First-principles data

Within transition-state theory on optB88-vdW//r2SCAN+rVV10 (no better than guessing on published processes), the initial uptake of isopropoxodimethylaluminium after the inhibitor (dimethylamino)trimethylsilane (100 Pa; a layer with a one-molecule gap in each cell wherever it stays) on bare W(110) versus amorphous SiO2 with 4.1 OH per nm² (precursor at 10 Pa) (remark: r2SCAN+rVV10 missed its lab check on sticking probabilities; first steps on ideal surfaces, not a film's selectivity; one patch of a glass that a learned potential made; the reference surface relaxed to a lower form; the slab has a lower form; this approach missed its lab check on selectivity; uptake on SiO2 is rough; uptake on W(110) may be too high) is found to have a log10 uptake rate on W(110) minus log10 uptake rate on SiO2 at 150 °C of 0.0 and a log10 uptake rate on W(110) minus log10 uptake rate on SiO2 at 250 °C of 0.1.